Calculated properties

Formula, Space group, Case, Theory, Result, lab value
LaCdPS, R-3m, +3.6% shear strain between [0001] and [1-100], SOGGA, electron effective mass 0.20 electron masses, -
M'-yttrium orthotantalate, -, -, HSE06+BSE, binding energy of the lowest direct exciton 1.130 eV; energy of the lowest bright exciton 5.500 eV; refractive index at 589 nm with excitons 2.183, -
ZrO2, P42/nmc, +0.75% shear strain between [001] and [110], r²SCAN, electron effective mass 0.83 electron masses, -
C11b Ti₂Pd, -, -, LDA (VWN), density of states within about 0.2 eV of the Fermi level 0.658 states/eV per atom; mean Fermi velocity 4.047 10⁵ m/s, -
tetragonal Mn₃Co₄Si, "P4/mmm, No. 123", -, GGA-PBEsol, magnetic moment 1.62 μB per atom, -
tetragonal NaAlSe₂, "I-42d, No. 122", -, HSE, formation energy -1.19 eV per atom, -
monoclinic Na₂InFeO₄, "P2/m, No. 10", -, r²SCAN, magnetic moment 0.00 μB per atom, -
hexagonal V₄Al₂₃, "P6₃/mmc, No. 194", -, SevenNet-0 (machine-learned potential), lowest optical phonon at the zone centre (negative if imaginary) 27.31 cm⁻¹, -
KCN, Cc, at 0.5 GPa, GGA-PBEsol, bulk modulus 15 GPa, "KCN (cubic, Fm-3m) at ambient pressure: bulk modulus = 14.3 GPa (single crystal, 298 K, derived from single-crystal elastic constants)"
rhombohedral Cd₄BeS₅, "R3m, No. 160", -, r²SCAN, hole mass (harmonic mean over directions) 0.441 m_e, -
monoclinic ordered NaBa₀.₅Sr₀.₂₅Ca₀.₂₅Bi, "C2/m, No. 12", -, GGA-PBEsol, volume 32.9 Å³ per atom, -
tetragonal SrMg₂Ir₄Si₄, "I-42m, No. 121", at 7.5 GPa, GGA-PBEsol, volume 17.0 Å³ per atom, -
orthorhombic Hf₂MoAs₆, "C222, No. 21", on the lattice of Nb2MoAs6, mBEEF, theoretical band gap 0.00 eV, -
CdScAu, P-62m, on the lattice of MgScAu, HSE, density of states within about 0.2 eV of the Fermi level 0.617 states/eV per atom, -
MoO3, Cmcm, +1% uniaxial strain along [010], r2SCAN+rVV10, lattice constant a 3.749 Å; lattice constant b 14.10 Å; lattice constant c 3.729 Å; density 4.851 g/cm³; mean distance to the nearest neighbour 1.793 Å; shortest distance from Mo to its first shell of neighbours 1.669 Å, "unstrained MoO3 (molybdite, orthorhombic, Pnma): density = 4.692 g/cm³ (294 K)"
monoclinic C₂H₃AgClN, "P2₁/m, No. 11", -, rev-vdW-DF2, volume 13.5 Å³ per atom, -
antiperovskite Ba₃SnO, "Pm-3m, No. 221", -3% biaxial strain in the (001) plane, HSE, theoretical band gap 0.00 eV, -
rhombohedral ordered Sc₀.₅In₀.₅N, "R-3m, No. 166", -, r²SCAN, hole mass (harmonic mean over directions) 0.422 m_e, -
tetragonal Ti₅WCo₄, "P4/mmm, No. 123", at 5 GPa, r²SCAN, lattice constant a 3.006 Å; lattice constant c 14.60 Å; density 8.290 g/cm³; mean distance to the nearest neighbour 2.561 Å; shortest distance from Ti to its first shell of neighbours 2.521 Å; longest distance from Ti to its first shell of neighbours 3.201 Å, -
trigonal KSc₂I₆, "P-31m, No. 162", -, PET-OMat-S (machine-learned potential), bulk modulus 10 GPa, -
monoclinic RhAg₃Cu₄, "P2/m, No. 10", +0.8% biaxial strain in the (001) plane, r²SCAN, lattice constant a 4.750 Å; lattice constant b 2.727 Å; lattice constant c 8.875 Å; density 9.976 g/cm³; mean distance to the nearest neighbour 2.631 Å; shortest distance from Ag to its first shell of neighbours 2.616 Å, -
cubic SiCl₄ (silicon(IV) chloride), "I-43m, No. 217", at 1 GPa, QSGW, theoretical band gap 9.71 eV, -
As2SO2, C2, -, LMBJ, electron effective mass 1.01 electron masses, -
rhombohedral K₃Ag₃SbAs, "R3m, No. 160", at 1.5 GPa, r²SCAN, theoretical smallest direct gap 1.301 eV, -
orthorhombic ScB₃N₄, "Amm2, No. 38", Imm2 order, r²SCAN, reflectance at 589 nm 19.06 %; refractive index at 589 nm 2.546; extinction coefficient at 589 nm 0.090; refractive index at 193 nm 2.435, -
LaZrSbO6, P312, -, HSE, theoretical band gap 4.99 eV, -
spinel NiRh₂S₄, -, -, PET-OMat-S (machine-learned potential), volume 16.4 Å³ per atom, -
tetragonal Ti₄CoPt, "P4/mmm, No. 123", -, SOGGA, density of states within about 0.2 eV of the Fermi level 0.692 states/eV per atom; spin polarisation near the Fermi level -2.00 %; largest spin moment on one atom 0.527 μB, -
trigonal NbW₂MoS₈, "P3m1, No. 156", +2.4% uniaxial strain along [1-100], rVV10, "density of states within about 0.4 eV of the Fermi level 0.209 states/eV per atom; energy relative to the unstrained cell 5.999 meV/atom; uniaxial stress, positive in tension 4.227 GPa", -
orthorhombic Ti₆NbAl₅, "Cmmm, No. 65", +0.8% biaxial strain in the (010) plane, r2SCAN+SOC, density of states within about 0.4 eV of the Fermi level 0.790 states/eV per atom, -
monoclinic InSnSb, "Cm, No. 8", -, TM, density of states within about 0.4 eV of the Fermi level 0.444 states/eV per atom, -
orthorhombic C₂N₂S₃, "Pnma, No. 62", at 4 GPa, rVV10, theoretical band gap 1.91 eV, -